[ωB97M-V/C-PCM//B3LYP-D4] the aqueous oxidation of the Ge-Si bond of Ge(OH)3-SiH3 (a cluster model of SiGe) by H2SO5, 3 further explicit waters, etchant at 1 mol/L, its parts already together, multistep oxidation (remark: this method missed its lab check; the change with temperature is unreliable; ωB97M-V's barriers for Ge and SiGe are far above those from measured etch rates): log10 of the Eyring rate constant per bond (s⁻¹) at 80 °C and 1 M preassociated etchant = 0.1, log10 of the Eyring rate constant per bond (s⁻¹) at 130 °C and 1 M preassociated etchant = 0.4
[rev-vdW-DF2] the reaction Al(N(CH3)2)(Cp)* → Al(N(CH3)2)* + (Cp)* on Al/Ru-terminated RuAl(110) (remark: this method missed its lab check; an adsorbate's ring lies on the surface, and has nearly left its metal): reaction barrier measured from the adsorbed reactant = 0.41 eV
[PBEsol on HSE06 geometries] A-La2O3, zirconium atom occupying a lanthanum lattice site neighboring a hydrogen interstitial defect, charge +1, spin 1/2, about C1 symmetry, nucleus: Zr with 5 O at 2.05 to 2.22 Å and 1 H at 2.42 Å, part of the defect, 2.42 Å from the atom with the most spin (remark: this charge is never the stable one): spin density integrated over the atom's Voronoi cell = 0.257 electrons
[DFT (r2SCAN)] baddeleyite (ZrO2), lead atom occupying a zirconium lattice site, net spin 1 μB at charge -1 and 0 μB at charge -2 (remark: one charge is never the lowest (negative U); such values missed their lab check): E_rel (q = -1, from the q = -2 geometry) = 0.88 eV, HR factor, q = -1, starting at the q = -2 geometry = 17, effective harmonic phonon energy of the q = -1 potential energy curve in the -1/-2 configuration coordinate diagram = 45 meV, E_rel (q = -2, from the q = -1 geometry) = 0.91 eV, HR factor, q = -2, starting at the q = -1 geometry = 18, effective harmonic phonon energy of the q = -2 potential energy curve in the -1/-2 configuration coordinate diagram = 44 meV
[r2SCAN+rVV10] clean nickel (111) surface, reaction SiMe3(NMe2) → SiMe3* + NMe2* (dissociative adsorption), 0.83 nm² cell (remark: other bonds change too; the saddle covers only part of the step; the saddle may be that of another motion): ZPE(TS) − ZPE(adsorbed state) = -0.04 eV, change in the transition-state energy on including ZPE, versus separated reactants = -0.06 eV
[RPBE on rescaled r2SCAN geometries] RhSi [Pnma], free-standing 0.31 nm thick (010) film, 2 atomic layers, 300 K, current along [001] (remark: not checked against measurements; very sensitive to the Fermi level): ballistic conductance divided by width (Gb/W) = 1.69 G₀/nm, Sharvin conductance per unit area = 0.419 ×10¹⁵ S/m², ratio of ballistic conductance per cross-sectional area to that of the bulk = 1.84, conductivity relative to bulk at the same constant relaxation time = 1.82
[DFT (PBEsol)] Co [#194], in tension along [10-10], other stresses relaxed (remark: past the first instability in PBEsol): d(Co–Co) (most elongated Co–Co bond, tensile strain ε = 12.5%) = 2.675 Å, d(Co–Co) (most elongated Co–Co bond, tensile strain ε = 15%) = 2.721 Å, d(Co–Co) (most elongated Co–Co bond, tensile strain ε = 17.5%) = 2.769 Å, d(Co–Co) (most elongated Co–Co bond, tensile strain ε = 20%) = 2.817 Å, d(Co–Co) (most elongated Co–Co bond, tensile strain ε = 22.5%) = 2.865 Å, d(Co–Co) (most elongated Co–Co bond, tensile strain ε = 25%) = 2.913 Å
[optB88-vdW on rev-vdW-DF2 geometries] clean (001) surface of monoclinic HfO2, ordered monolayer of the carboxylic acid C13H10O2 (R-COOH → RCOO* + H*, R = biphenyl-4-yl, H* on a surface anion), 3.79 molecules per nm², 2 per cell (remark: not checked against measurements; the surface may rebuild to a lower form; includes a rearrangement of the surface): energy change per molecule on reaction of the gas with the uncoated surface (negative if energy is released) = -3.38 eV
[RPBE//rev-vdW-DF2] SiH4 adsorbed at Co/Si-terminated CoSi(100) with 3.2 nm⁻² of pre-adsorbed Me-amd, 1.56 nm² cell, Me-amd: N,N'-dimethylacetamidinate (remark: the same calculation in rev-vdW-DF2 missed its lab check on clean surfaces; it may split as it lands; the layer has a lower arrangement that the search missed; the clean surface's cell may differ in width): adsorption energy difference from the bare surface (positive if weaker) = 0.77 eV
[r2SCAN ΔSCF on HSE06 geometries] GeO2-on-germanium system with (001) substrate orientation, O atom (bonded to 2 Ge at 1.74 to 1.76 Å with an angle of 128°; 4.2 Å from the defect's centre; at the interface) at a Ge dangling bond (backed by three Ge) (charge 0; spin moment 1 μB; 1.4 Å into the Ge from the interface) in a stack (remark: atoms' shifts narrowly missed their lab check; one small model of the interface; the mean of any spin-split line): O 1s CLS vs. the same atom with the defect absent = 0.00 eV
[rev-vdW-DF2] elementary step cyclo[C(CH2CH3)(O)CHCCHCH]* → cyclo[C(CH2CH3)(O)CHCCCH]* + H* on the Ir(100) surface: carbon-hydrogen distance in the activated complex (bond being broken) = 1.57 Å, absolute value of the transition-state imaginary frequency, frozen slab = 867 cm-1, net charge on the adsorbate at the saddle point (Bader partitioning) = -0.83 e, zero-point energy correction to the forward activation energy = -0.14 eV
[r2SCAN on r2SCAN+rVV10 geometries] hydroxylated wurtzite ZnO(10-10), with 3.0 terminal OH, 3.0 bridging OH and 3.0 H2O per nm², surface O atom (bonded to Zn, and to Ti of the adsorbate; accepting an H bond from O; 0.1 Å below the adsorbate-free surface's top heavy atom) beside the adsorbed product of the step O-H* + TiCl4 → O-TiCl3* + HCl, coverage 0.75 per nm² (remark: the product may have lower forms): initial-state Bader charge of O (no core hole) = -1.08 e, O Bader charge (core-hole state, incl. hole charge) = -0.69 e
[rev-vdW-DF2] bare tungsten (110) substrate, band of the umbrella of CH3 bonded to N (mixed with the antisymmetric deformation of CH3 bonded to Si and W; 2 modes per cell) at the reacting site after the step SiMe3(NMe2) → SiMe3* + NMe2*, 1.1 nm² cell (remark: such values missed their lab check in r2SCAN+rVV10; the product may have lower forms): harmonic band position averaged over modes with intensities as weights = 1400 cm-1
[DFT (r2SCAN)] InP [#216], C on In's site at the In core of the 30° Shockley partial, Burgers vector 1/6⟨112⟩, line along ⟨110⟩, glide plane (111), core structure: glide set, with its core atoms paired along the line, one defect per 16.7 Å of line (remark: not checked against measurements): bulk defect level (+1/0) above Ev = 0.73 eV
[r2SCAN+rVV10] fluorinated m-ZrO2(-111) with 18.0 F/nm², reaction Zr(acac)* + F* + Hacac(g) → Zr(acac)2* + HF(g) at a top Zr atom (originally bonded to 6 F; already out on the surface, 6.4 Å from its lattice site), in a rebuilt form of the surface, 1.33 nm² cell (remark: not checked against measurements; includes a rearrangement of the surface; the last uptake includes an O atom's return to its site; the surface has many rebuilt forms, and lower ones may exist; the surface is metastable, as it has a lower form): ligand uptake energy (negative = exothermic) = -0.76 eV
[r2SCAN on r2SCAN+rVV10 geometries] bare AlN(10-10), reacted ZrCp(NMe2)3 (split into C9H17N2Zr (on Al and N) and C2H6N (on Al)), coverage 0.59 per nm² (remark: other products may be lower): adsorbate-induced vacuum level shift relative to the adsorbate-free surface = -0.82 eV
[HSE06-D3(BJ)//r2SCAN+rVV10] β-Si3N4(0001) with 6.0 × 10¹⁴ F/cm² and 6.0 × 10¹⁴ NH/cm², etch step (*N)2(*NH)SiF + H2O(g) → (*N)(*NH)SiF(OH) + *NH (H2O breaking the Si-N back bond (to *N)), 1.50 nm² cell (remark: not checked against measurements): reactant adsorption energy (negative if bound) = -0.39 eV, ΔE (separated reactants → product) = 0.78 eV, product energy relative to the separated reactants at the best site found = 0.16 eV
[r2SCAN+rVV10] HBr/a-Al2O3 (coverage 2.7 nm⁻², clean starting surface), 1.11 nm² cell (remark: a rebuilt layer, which a real surface needn't reach; one patch of a glass that a learned potential made): avg. Bader partial charge, added H on 1 O = 0.63 e, mean length of the H-O bonds formed by added H with O coordination number 1 = 0.987 Å
[DFT (r2SCAN)] non-crystalline Ga-Zn oxide of metal composition Ga:Zn = 1:5, O atom (bonded to 4 Zn at 1.95 to 2.03 Å), defect-free, quenched sample 5 (remark: such values missed their lab check; a learned potential made the glass; the sign means little, as η is near 1): NQCC C_Q for ¹⁷O = 1.71 MHz, η (EFG) = 0.91
[r2SCAN molecular dynamics] Si(100)-(2×1), with one OH and one H on each dimer, and every OH on the same side of the row, then modified (OH replaced by Cl: 0.8 per nm²), recoil ejection of SiCl from the surface, kick along the outward normal to the group SiCl as a whole, which has 3 Si-Si bonds to the surface and whose Si lies 2.10 Å below the highest atom, 1.18 nm² cell at 0 K, one trajectory after a recoil of 10.16 eV: largest substrate-atom displacement u_max at the instant the emitted SiCl gets clear = 1.32 Å
[r2SCAN on HSE06 geometries] Si2N2O [#36], nitrogen-on-oxygen antisite defect neighboring a nitrogen-on-oxygen antisite defect, charge -1, spin 1/2, about Cs symmetry, nucleus: N with 3 Si at 1.72 to 1.73 Å, 2.65 Å from the atom with the most spin, mean of 2 alike (remark: this charge is never the stable one): e²Qq/h (¹⁴N) = -1.78 MHz, spin density integrated over the atom's Voronoi cell = 0.057 electrons
[PBEsol on rescaled r2SCAN geometries] TaN [#225], free-standing 0.66 nm thick (100) film, 3 atomic layers (remark: this method missed its lab check on elements' work functions): work function = 3.51 eV
[DFT (r2SCAN)] non-crystalline In-Ga oxide of metal composition In:Ga = 2:1, O atom (bonded to 2 In and 1 Ga; to 3 In and 1 Ga without the defect; 3.56 Å from the defect) at interstitial H (charge -1; as a hydroxyl; nearest metals Ga at 2.4 Å, In at 2.5 Å, In at 2.6 Å, In at 2.6 Å and In at 2.9 Å) (remark: not checked against measurements; a learned potential made the glass; it may ionize in a larger cell; metals trap two of the electrons, and in HSE06 such forms are almost never as stable as charge +1; without the cell's charged background, about 0.2 eV higher per unit of positive charge; with the core hole its sign may differ): initial-state O 1s core-level binding energy shift relative to the O average in the defect-free film = -0.07 eV, change in the atom's initial-state O 1s binding energy on introducing the defect = -0.05 eV
[DFT (r2SCAN)] AlFe [#221], in tension along [110], other stresses relaxed (remark: a lower, probably false magnetic state was set aside; run without spin, though a magnetic state lies lower at the highest stress; past the first instability in r2SCAN): length of the most stretched Fe–Al bond at 22.5% tensile strain = 2.803 Å, length of the most stretched Fe–Al bond at 25% tensile strain = 2.846 Å, length of the most stretched Fe–Al bond at 27.5% tensile strain = 2.889 Å, length of the most stretched Fe–Al bond at 30% tensile strain = 2.932 Å, length of the most stretched Fe–Al bond at 32.5% tensile strain = 2.975 Å